Relaxed structures from a DFT study of these cases:
- C on O's site with added F near the interface of amorphous HfO2 on amorphous InGaZnO4
- C on O's site near the interface of amorphous HfO2 on amorphous InGaZnO4

They can include metastable forms and reference structures, such as a clean host or a free molecule. Learned potentials proposed many of the starting structures, and made any amorphous part.

A periodic cell (CFGa20Hf40In20O159Zn20, charge +5), relaxed in HSE06:
261
Lattice="11 0 0 0 11 0 0 0 26.3517" pbc="T T T"
O 7.924 1.207 0.113
O 6.014 8.574 0.121
In 1.653 9.534 0.257
O 4.334 5.826 0.442
O 5.238 0.239 0.551
Ga 0.748 4.455 0.739
O 3.368 8.481 0.66
O 10.299 5.704 0.842
In 9.646 2.126 0.975
Zn 5.21 2.156 1.015
O 0.145 8.061 1.254
Zn 6.919 7.571 1.509
O 7.678 9.871 1.55
O 7.132 5.513 1.632
In 4.862 9.713 1.85
In 1.926 1.189 1.991
O 0.677 2.916 1.991
O 1.746 5.529 1.993
In 3.494 6.819 2.003
In 9.69 9.57 1.968
O 0.775 10.388 1.985
Zn 7.251 0.668 2.134
O 3.641 2.383 2.246
Ga 8.955 5.585 2.159
O 8.629 7.464 2.433
O 6.442 2.449 2.571
O 9.208 3.785 2.62
Zn 6.098 4.302 2.712
Ga 0.623 6.931 2.655
O 5.229 7.83 2.715
O 9.203 0.975 2.783
Zn 2.943 4.058 2.805
O 3.3 10.677 2.846
O 2.071 7.885 3.299
O 5.905 10.885 3.529
O 4.583 5.085 3.596
Ga 1.832 9.763 3.59
Zn 4.475 1.25 3.697
O 10.403 6.035 3.732
Zn 8.216 2.545 3.801
In 0.059 3.927 3.817
O 10.203 9.239 4.024
O 1.259 0.66 4.174
O 1.979 4.124 4.481
In 5.723 6.921 4.459
In 10.212 0.354 4.636
In 8.932 7.603 4.571
O 7.461 5.819 4.723
Ga 6.774 10.264 4.993
O 10.194 2.58 5.118
O 7.054 8.475 5.091
O 7.16 2.861 5.338
O 2.337 9.56 5.407
O 8.315 0.171 5.515
O 3.885 2.006 5.451
In 3.656 4.395 5.604
O 4.158 6.589 5.789
Ga 7.204 4.545 6.014
In 2.17 0.695 6.065
Ga 3.093 8.082 6.17
Zn 5.609 2.158 6.301
O 6.029 0.08 6.531
O 0.055 10.66 6.509
Zn 0.408 8.797 6.609
O 9.624 7.652 6.703
O 5.505 4.402 6.831
Ga 10.58 3.028 6.856
O 0.175 4.764 7.002
O 1.656 7.416 7.075
O 4.593 8.707 7.058
Ga 7.859 0.818 7.195
O 8.509 4.723 7.282
Ga 9.87 5.949 7.429
O 1.03 1.953 7.501
Zn 5.348 7.015 7.498
O 3.032 4.266 7.607
O 9.299 1.982 7.747
Ga 4.872 10.33 7.736
O 3.164 0.049 7.846
Zn 1.735 5.673 7.885
O 6.675 2.028 8.054
O 7.098 6.981 8.289
In 10.693 0.423 8.385
In 8.385 8.466 8.386
O 8.486 10.513 8.468
Zn 2.242 2.767 8.735
Ga 4.678 4.389 8.668
In 7.949 3.451 8.907
O 0.834 9.561 8.916
O 4.521 6.246 9.09
O 10.402 6.609 9.15
Ga 2.543 10.156 9.373
O 5.456 10.659 9.445
Zn 5.479 1.579 9.553
O 4.006 2.813 9.556
O 9.776 3.902 9.693
O 6.311 4.402 9.698
O 2.066 5.735 9.84
Ga 0.209 8.17 9.947
O 3.664 8.783 9.943
In 6.362 6.439 10.279
O 9.454 8.711 10.268
O 10.301 0.812 10.364
Ga 3.262 7.029 10.412
Ga 9.818 5.508 10.547
O 1.369 2.942 10.6
O 2.431 0.39 10.666
In 8.588 10.686 10.692
O 6.697 8.455 10.776
O 7.201 1.317 10.859
Ga 5.169 9.476 10.862
Ga 1.683 4.649 11.229
O 1.478 7.809 11.211
O 8.273 6.109 11.312
In 10.336 2.71 11.367
In 3.183 2.151 11.61
O 5.251 1.714 11.715
Zn 0.914 0.299 11.84
F 8.416 3.371 11.828
O 4.561 6.665 11.765
C 6.472 1.485 11.918
O 0 5.031 11.905
O 3.179 4.203 12.189
In 8.653 8.045 12.245
O 4.837 9.829 12.633
O 0.041 9.859 12.636
O 8.28 10.037 12.58
Zn 7.725 4.907 12.906
Ga 0.947 8.359 12.915
O 10.648 1.519 12.998
Ga 4.454 5.257 12.958
O 6.963 1.396 13.063
O 2.393 1.138 13.274
O 10.464 7.294 13.252
O 5.985 4.401 13.435
Zn 5.841 8.476 13.529
O 7.337 7.326 13.644
Zn 9.671 10.864 13.709
Zn 3.354 10.415 13.796
O 1.004 3.855 14.027
O 2.413 8.44 14
Hf 10.926 5.506 14.125
O 9.132 4.667 14.179
Hf 0.957 1.994 14.582
O 4.141 5.61 14.803
Hf 6.675 1.243 15.047
O 8.372 0.208 15.243
Zn 8.183 6.988 15.312
O 5.001 8.347 15.294
O 0.226 0.039 15.413
O 4.886 2.321 15.407
Hf 3.24 7.338 15.435
O 1.435 6.242 15.465
Hf 5.634 4.257 15.552
O 10.199 2.472 15.733
O 7.362 2.963 15.701
O 2.968 10.716 15.666
O 9.897 6.088 15.994
O 7.105 5.549 16.095
O 5.617 10.894 16.055
O 2.174 2.286 16.247
Hf 8.985 4.124 16.221
Hf 9.691 0.737 16.669
O 7.776 8.264 16.728
Hf 3.985 1.118 16.84
Hf 1.408 10 16.814
Hf 5.995 9.071 16.92
O 2.572 8.194 17.146
O 10.893 8.407 17.06
Hf 0.493 6.464 17.279
O 10.859 4.312 17.486
O 5.242 4.401 17.509
Hf 1.721 3.435 17.819
O 5.179 7.453 17.867
O 0.053 10.921 17.983
O 8.278 4.513 18.064
O 8.544 10.467 18.065
O 5.621 1.478 18.173
Hf 6.693 5.982 18.214
Hf 9.236 8.597 18.24
O 2.754 10.831 18.165
O 9.283 1.955 18.257
O 1.998 5.424 18.431
O 3.362 2.462 18.515
O 5.359 9.871 18.732
O 0.875 2.303 19.123
Hf 3.657 8.623 19.123
O 10.52 6.5 19.153
O 8.03 7.239 19.192
Hf 5.173 3.292 19.262
Hf 9.814 3.692 19.264
Hf 9.796 0.446 19.662
O 1.713 8.028 19.71
O 5.859 5.275 19.837
Hf 6.169 0.421 19.91
Hf 2.503 0.994 19.932
O 10.041 9.221 19.967
O 6.801 2.552 20.262
Hf 1.305 6.037 20.317
O 8.665 4.792 20.516
O 4.498 1.396 20.567
O 3.037 10.054 20.618
O 8.07 0.065 20.683
O 0.624 0.262 20.718
O 0.304 4.327 20.71
O 4.306 7.655 20.672
O 9.685 2.22 20.766
O 4.117 3.938 20.879
Hf 9.198 6.681 20.928
Hf 0.788 9.249 21.138
O 2.236 2.214 21.576
O 5.953 10.106 21.616
Hf 4.641 5.805 21.655
O 0.107 7.17 21.693
Hf 7.502 3.7 21.776
Hf 0.328 2.497 21.929
O 2.483 6.052 21.933
O 7.937 7.934 21.854
O 6.492 5.359 22.347
Hf 4.104 2.506 22.448
Hf 4.163 9.389 22.37
Hf 7.907 9.874 22.38
O 10.091 9.682 22.585
O 2.084 8.782 22.655
O 8.923 5.732 22.843
O 3.951 0.385 22.947
O 6.169 2.58 22.962
O 5.037 7.558 23.135
O 8.784 3 23.193
O 4.12 4.456 23.275
Hf 1.527 7.029 23.449
O 0.517 1.025 23.489
O 0.432 3.61 23.576
Hf 7.25 6.875 23.594
O 8.51 0.255 24.003
O 7.262 8.914 24.114
O 3.264 2.304 24.421
Hf 9.674 4.561 24.353
Hf 10.388 10.547 24.39
O 3.974 9.44 24.549
O 6.125 0.467 24.646
Hf 7.395 2.088 24.555
O 0.078 6.165 24.599
O 2.926 6.479 24.723
O 5.891 6.059 24.92
O 0.609 8.777 24.944
Hf 4.138 0.404 24.956
Hf 1.18 2.193 25.045
Hf 3.906 4.467 25.234
O 8.511 6.542 25.237
Hf 4.557 7.58 25.287
O 8.145 3.785 25.467
O 5.487 3.271 25.84
Hf 7.29 10.155 25.813
O 10.646 3.391 25.943
Hf 10.168 7.418 25.882
O 9.3 9.375 25.913
O 10.859 0.84 25.99
O 2.156 3.856 26.061
O 2.406 0.548 26.206
Zn 6.763 4.899 26.185

A periodic cell (Ga20Hf40In20O160Zn20), relaxed in r2SCAN:
260
Lattice="11 0 0 0 11 0 0 0 26.3517" pbc="T T T"
O 7.976 1.121 0.033
O 6.134 8.439 0.109
In 1.811 9.353 0.244
O 4.457 5.727 0.434
O 5.29 0.112 0.461
Ga 0.877 4.397 0.705
O 3.523 8.294 0.694
O 10.37 5.612 0.789
In 9.641 2.154 0.948
Zn 5.36 2.054 1.014
O 0.297 7.97 1.173
O 7.687 9.855 1.547
Zn 7.049 7.526 1.585
O 7.23 5.462 1.753
In 4.962 9.622 1.842
In 1.971 1.096 1.922
O 0.797 2.876 1.944
In 9.781 9.63 1.916
O 0.873 10.303 1.882
O 1.883 5.434 1.955
Zn 7.393 0.639 2.193
O 3.746 2.224 2.165
Ga 9.075 5.543 2.164
In 3.764 6.627 2.213
O 8.83 7.496 2.348
O 6.72 2.436 2.364
O 9.41 0.82 2.646
O 9.31 3.708 2.632
Ga 0.804 6.86 2.565
O 5.469 7.83 2.818
O 3.345 10.539 2.804
Zn 3.026 3.843 2.86
Zn 6.271 4.226 3.032
O 2.17 7.85 3.258
O 4.54 4.966 3.449
O 5.95 10.884 3.523
O 10.538 5.99 3.636
Ga 1.805 9.697 3.587
Zn 4.365 1.062 3.702
In 0.188 3.891 3.773
Zn 8.29 2.568 3.951
O 10.45 9.309 3.978
O 1.376 0.688 4.093
O 2.073 4.043 4.547
In 9.264 7.605 4.514
In 10.356 0.421 4.64
In 5.957 7.452 4.803
O 6.817 3.479 4.886
O 7.632 6.192 4.86
Ga 6.883 10.569 5.032
O 8.298 0.811 5.239
O 10.268 2.672 5.159
O 4.02 6.818 5.265
O 3.925 1.887 5.4
O 7.547 8.88 5.372
O 2.354 9.604 5.41
In 3.742 4.733 5.576
In 2.27 0.679 6.107
Zn 5.598 2.231 6.15
Ga 7.259 4.818 6.087
Ga 3.202 8.178 6.16
O 6.147 0.202 6.611
O 9.911 7.681 6.64
O 0.155 10.839 6.555
Zn 0.569 8.936 6.815
Ga 10.86 3.135 6.863
O 5.603 5.139 6.906
O 4.876 8.7 6.891
Ga 8.093 1.178 7.104
O 0.349 4.873 7.186
O 1.887 7.525 7.218
O 8.639 4.838 7.3
O 6.92 2.56 7.438
O 1.299 2.055 7.473
In 8.254 8.789 7.493
O 3.24 4.496 7.632
Ga 9.986 6.048 7.558
Zn 5.407 7.024 7.661
O 9.577 2.194 7.843
Ga 5.104 10.302 7.875
O 3.323 10.838 7.915
Zn 1.875 5.825 8.096
O 8.68 10.698 8.079
O 7.257 7.235 8.245
In 10.921 0.617 8.608
Zn 2.528 2.936 8.668
Ga 4.846 4.597 8.805
O 0.713 9.466 8.8
In 8.043 3.519 8.913
O 10.439 6.556 9.317
O 4.645 6.449 9.402
Ga 2.446 10.073 9.391
O 6.11 10.154 9.41
O 4.295 2.988 9.554
O 6.509 4.65 9.729
O 2.169 5.878 10.028
Ga 10.906 8.297 9.989
O 7.528 1.828 10.183
In 6.704 6.699 10.187
O 3.637 8.927 10.16
In 8.065 10.696 10.208
O 1.627 0.43 10.269
O 1.453 3.03 10.327
O 9.149 8.777 10.251
O 9.948 0.721 10.446
O 9.509 3.884 10.351
Zn 5.683 1.982 10.513
Ga 3.269 7.19 10.689
Ga 9.905 5.576 10.819
O 4.404 0.606 10.882
Ga 5.085 9.849 11.093
Ga 1.716 4.572 11.226
O 1.218 8.129 11.273
In 2.877 1.858 11.413
O 6.271 8.295 11.399
O 8.349 6.268 11.503
In 9.078 2.317 11.611
Zn 0.379 0.242 11.764
O 0.253 5.344 12.052
O 3.135 3.921 12.24
In 8.509 8.382 12.309
O 7.85 10.388 12.295
O 3.914 6.813 12.421
O 6.148 1.759 12.693
O 10.552 9.851 12.792
O 4.673 9.811 12.917
Ga 0.635 8.419 13.001
O 10.344 1.569 13.056
O 7.508 2.242 13.08
Ga 4.182 5.12 13.089
Zn 7.546 5.459 13.148
O 2.037 0.943 13.164
Zn 5.514 8.107 13.31
O 5.889 4.619 13.516
O 10.217 7.332 13.471
Zn 9.185 0.011 13.57
O 7.336 7.405 13.771
Zn 3.141 10.381 13.818
O 0.896 3.794 14.136
O 9.032 4.588 14.077
Hf 10.842 5.473 14.102
O 2.014 8.57 14.207
Hf 0.779 1.916 14.527
Hf 6.461 1.32 14.682
O 3.896 5.442 14.976
O 8.14 0.23 15.204
Hf 3.063 7.295 15.343
O 4.879 8.171 15.269
O 4.73 2.331 15.369
Zn 8.231 7.086 15.403
O 1.296 6.183 15.474
O 0.1 0.066 15.56
Hf 5.527 4.271 15.588
O 9.997 2.413 15.695
O 7.192 2.931 15.69
O 2.858 10.648 15.718
O 5.512 10.903 15.89
O 9.77 6.002 16.024
Hf 8.835 4.069 16.147
O 7.021 5.591 16.099
O 2.075 2.192 16.198
Hf 9.452 0.743 16.621
O 7.755 8.493 16.651
Hf 5.87 9.082 16.747
Hf 3.939 1.053 16.767
Hf 1.26 9.895 16.797
O 2.536 8.112 17.116
O 10.788 8.265 17.121
Hf 0.394 6.333 17.286
O 10.832 4.201 17.397
O 5.199 4.374 17.556
Hf 1.668 3.302 17.779
O 5.214 7.446 17.898
O 8.238 4.494 18.039
O 10.585 10.591 17.992
O 5.612 1.443 18.102
Hf 6.658 5.965 18.224
Hf 9.125 8.787 18.23
O 2.453 10.767 18.164
O 9.248 1.993 18.251
O 1.994 5.295 18.393
O 8.125 10.584 18.372
O 3.327 2.36 18.493
O 5.158 9.903 18.559
O 0.8 2.123 19.064
O 8.075 7.223 19.055
Hf 3.634 8.519 19.058
Hf 5.163 3.195 19.233
Hf 9.819 3.818 19.233
O 10.539 6.109 19.212
Hf 9.73 0.587 19.675
O 1.674 7.91 19.665
Hf 6.278 0.325 19.755
Hf 2.515 0.878 19.914
O 5.855 5.228 19.858
O 9.959 8.803 20.063
O 6.837 2.465 20.177
Hf 1.387 5.908 20.307
O 4.543 1.282 20.493
O 8.64 4.825 20.513
O 4.3 7.569 20.635
O 3.04 9.952 20.568
O 0.538 0.132 20.657
O 0.428 4.189 20.714
O 8.148 0.136 20.845
O 9.627 2.339 20.791
O 4.114 3.833 20.858
Hf 9.256 6.732 20.882
Hf 0.753 9.127 21.123
O 5.994 9.974 21.463
O 2.247 2.079 21.556
Hf 4.716 5.705 21.649
Hf 7.597 3.55 21.722
O 0.184 7.034 21.704
O 7.895 7.862 21.819
Hf 0.353 2.466 21.923
O 2.56 5.949 21.939
O 6.574 5.206 22.345
Hf 4.217 9.256 22.296
Hf 4.161 2.378 22.398
Hf 7.925 9.808 22.393
O 2.125 8.692 22.6
O 10.118 9.549 22.593
O 9.023 5.721 22.838
O 4.013 0.241 22.878
O 6.213 2.462 22.877
O 5.114 7.426 23.083
O 8.794 2.964 23.263
O 4.196 4.339 23.254
O 0.55 0.945 23.45
Hf 1.596 6.944 23.448
O 0.48 3.558 23.549
Hf 7.311 6.765 23.567
O 8.562 0.162 23.983
O 7.293 8.82 24.108
O 3.324 2.168 24.351
Hf 9.7 4.538 24.397
Hf 10.43 10.478 24.395
O 4.027 9.298 24.522
O 6.173 0.379 24.566
Hf 7.375 2.072 24.594
O 0.153 6.095 24.608
O 3.012 6.375 24.704
Hf 4.183 0.279 24.905
O 5.971 5.917 24.904
O 0.673 8.695 24.904
Hf 1.234 2.099 25.015
Hf 4.023 4.374 25.218
O 8.574 6.446 25.227
Hf 4.651 7.458 25.332
O 8.208 3.737 25.57
O 5.607 3.111 25.741
Hf 7.319 10.099 25.806
O 10.742 3.342 25.906
Hf 10.23 7.362 25.882
O 9.351 9.315 25.921
O 10.888 0.802 25.952
O 2.26 3.757 25.994
O 2.449 0.429 26.118
Zn 6.799 4.853 26.323

A periodic cell (Ga20Hf40In20O160Zn20), relaxed in r2SCAN:
260
Lattice="11 0 0 0 11 0 0 0 26.3517" pbc="T T T"
O 6.127 8.444 0.116
In 1.755 9.44 0.259
O 5.351 0.097 0.439
O 4.455 5.718 0.432
O 3.489 8.323 0.687
Ga 0.859 4.378 0.79
O 10.378 5.633 0.879
Zn 5.353 2.027 0.959
In 9.087 2.488 1.02
O 0.265 8.07 1.183
O 7.719 9.937 1.53
Zn 7.084 7.535 1.558
O 7.265 5.483 1.711
In 4.986 9.595 1.794
O 1.903 5.557 1.939
In 9.788 9.685 1.944
In 2.007 1.158 1.987
O 6.974 2.491 1.951
O 0.891 10.364 1.978
O 1.101 3.054 2.174
In 3.77 6.65 2.218
O 3.878 2.228 2.251
Ga 9.062 5.659 2.334
O 8.852 7.576 2.326
Zn 7.36 0.614 2.385
Ga 0.82 6.955 2.549
O 9.389 3.837 2.747
O 9.338 0.981 2.754
O 5.507 7.83 2.803
O 3.438 10.583 2.771
Zn 3.027 3.848 2.902
Zn 6.314 4.155 2.881
O 2.174 7.95 3.251
O 4.605 4.975 3.413
Ga 1.958 9.77 3.628
O 10.618 6.121 3.7
O 6.043 10.915 3.697
Zn 4.396 1.012 3.778
In 0.242 4.029 3.898
O 10.305 9.353 4.031
Zn 8.563 2.456 4.065
O 1.438 0.67 4.157
O 7.829 6.07 4.475
O 6.903 3.324 4.579
O 2.149 4.171 4.638
In 10.415 0.373 4.747
In 6.056 7.17 4.721
In 9.274 7.63 4.65
O 10.393 2.573 5.122
O 3.994 6.986 5.096
Ga 6.978 10.471 5.207
O 8.378 0.711 5.443
O 7.469 8.714 5.443
O 2.616 9.731 5.403
O 3.985 1.857 5.458
In 3.792 4.947 5.58
Ga 7.513 4.618 5.819
Zn 5.684 2.318 6.032
In 2.313 0.713 6.197
O 5.863 5.492 6.242
Ga 3.335 8.277 6.19
O 9.284 4.737 6.362
O 0.276 10.734 6.613
O 6.214 0.279 6.746
O 9.96 7.63 6.789
Ga 10.643 3.271 6.855
O 4.987 8.686 6.96
Zn 0.612 8.871 6.995
O 7.081 3.056 7.078
O 2.008 7.571 7.208
Ga 7.949 1.187 7.322
O 1.195 2.065 7.441
O 0.572 4.776 7.522
Zn 5.576 6.94 7.572
O 3.385 4.626 7.664
Ga 10.073 5.902 7.657
O 9.508 2.216 7.893
In 8.459 8.667 7.948
Ga 5.187 10.25 7.951
O 3.42 10.835 7.997
O 8.788 10.632 8.108
Zn 1.947 6.036 8.338
O 7.375 7.058 8.286
In 10.876 0.641 8.585
Zn 2.197 3.224 8.571
O 0.806 9.525 8.935
In 7.892 3.459 9.015
O 9.122 5.052 9.033
O 7.159 1.495 9.143
Ga 4.554 4.656 9.192
O 4.752 6.488 9.238
O 10.902 6.71 9.39
O 6.154 9.921 9.491
Ga 2.534 10.216 9.503
O 3.986 2.955 9.671
O 6.288 4.46 9.905
Ga 10.984 8.396 10.124
Zn 5.573 1.868 10.215
In 6.647 6.578 10.199
O 9.165 8.782 10.168
O 1.564 0.555 10.266
O 1.277 3.185 10.344
O 2.49 5.905 10.274
In 8.016 10.856 10.27
O 9.853 0.883 10.433
O 3.532 8.922 10.352
Ga 9.877 5.581 10.608
O 4.36 0.518 10.859
Ga 5.104 9.746 11.149
Ga 2.875 7.444 11.225
In 2.848 1.935 11.312
Ga 1.67 4.632 11.341
O 8.355 6.259 11.47
O 6.055 8.061 11.516
O 7.101 1.834 11.634
In 9.354 2.776 11.55
O 1.174 8.213 11.564
Zn 0.286 0.356 11.757
O 0.134 5.421 11.986
O 7.691 10.208 12.24
O 3.095 3.923 12.305
In 8.494 8.301 12.272
O 10.383 9.887 12.665
O 3.459 6.862 12.928
O 6.738 1.713 12.995
O 4.667 9.82 12.981
O 1.97 0.979 13.08
O 10.216 1.591 13.06
Zn 7.521 5.441 13.126
Ga 4.077 5.106 13.241
Ga 0.471 8.591 13.271
Zn 8.981 0.096 13.404
O 5.829 4.661 13.516
Zn 5.617 8.205 13.479
O 10.13 7.385 13.572
O 7.358 7.368 13.796
Zn 3.137 10.514 13.78
O 0.82 3.792 14.006
O 8.987 4.579 14.088
Hf 10.784 5.482 14.073
Hf 0.733 1.925 14.506
O 1.794 8.748 14.502
Hf 6.455 1.227 14.821
O 3.88 5.353 15.128
O 8.161 0.173 15.189
Hf 3.046 7.257 15.24
O 4.872 8.129 15.326
O 4.733 2.302 15.389
O 1.283 6.148 15.42
Zn 8.27 7.042 15.412
O 0.113 0.04 15.489
Hf 5.56 4.227 15.619
O 10.013 2.387 15.693
O 7.232 2.882 15.667
O 2.878 10.73 15.661
O 9.793 5.951 16.031
O 5.498 10.835 15.972
O 2.046 2.231 16.149
O 7.051 5.542 16.125
Hf 8.861 4.039 16.18
Hf 9.493 0.68 16.603
O 7.759 8.432 16.65
Hf 1.314 9.835 16.674
Hf 3.915 1.047 16.798
Hf 5.884 9.012 16.82
O 2.571 8.057 17.076
O 10.812 8.214 17.069
Hf 0.439 6.302 17.283
O 10.835 4.171 17.4
O 5.234 4.317 17.579
Hf 1.664 3.283 17.767
O 5.235 7.383 17.939
O 10.652 10.542 17.94
O 5.596 1.404 18.113
O 8.25 4.435 18.064
O 2.497 10.734 18.101
O 9.269 1.951 18.229
Hf 9.169 8.736 18.19
Hf 6.677 5.906 18.257
O 8.204 10.543 18.269
O 2.008 5.258 18.394
O 3.312 2.33 18.482
O 5.189 9.835 18.62
O 0.791 2.084 19.034
O 8.097 7.176 19.042
Hf 3.619 8.462 19.054
O 10.554 6.065 19.202
Hf 5.142 3.161 19.259
Hf 9.839 3.762 19.252
Hf 9.742 0.532 19.632
O 1.672 7.847 19.645
Hf 6.234 0.299 19.782
Hf 2.473 0.831 19.884
O 5.889 5.15 19.899
O 9.967 8.756 20.027
O 6.821 2.429 20.174
Hf 1.392 5.861 20.324
O 4.507 1.262 20.493
O 8.666 4.782 20.536
O 3.019 9.908 20.545
O 0.542 0.074 20.614
O 4.278 7.509 20.628
O 0.425 4.146 20.731
O 8.13 0.054 20.764
O 9.639 2.263 20.792
O 4.054 3.831 20.853
Hf 9.261 6.701 20.872
Hf 0.747 9.082 21.107
O 2.199 2.041 21.528
O 5.965 9.96 21.484
Hf 7.526 3.565 21.711
Hf 4.676 5.687 21.676
O 0.178 6.986 21.701
O 7.879 7.811 21.796
Hf 0.321 2.428 21.963
O 2.533 5.935 21.975
Hf 4.18 9.242 22.305
Hf 4.085 2.362 22.399
O 6.539 5.202 22.375
Hf 7.909 9.767 22.354
O 10.138 9.47 22.537
O 2.106 8.668 22.599
O 6.136 2.441 22.823
O 3.959 0.224 22.875
O 9.017 5.697 22.873
O 5.055 7.422 23.088
O 8.686 2.991 23.28
O 4.146 4.316 23.27
O 0.504 0.923 23.432
Hf 1.552 6.941 23.486
O 0.375 3.503 23.625
Hf 7.31 6.759 23.573
O 8.55 0.088 23.882
O 7.26 8.791 24.08
O 3.239 2.134 24.339
Hf 9.678 4.513 24.422
Hf 10.404 10.402 24.359
O 6.146 0.356 24.509
O 3.993 9.303 24.531
Hf 7.276 2.074 24.561
O 0.126 6.045 24.648
O 2.984 6.359 24.724
Hf 4.17 0.28 24.901
O 5.945 5.934 24.888
O 0.675 8.619 24.908
Hf 1.166 2.01 25.084
Hf 3.954 4.367 25.233
O 8.548 6.402 25.258
Hf 4.62 7.462 25.331
O 5.561 3.076 25.66
O 8.189 3.703 25.655
Hf 7.331 10.113 25.774
O 0.032 0.545 25.907
Hf 10.208 7.329 25.93
O 9.311 9.252 25.873
O 2.202 3.73 26.017
O 10.69 3.205 26.098
O 2.538 0.478 26.231
O 8.041 1.065 26.198
Zn 6.8 4.935 26.289
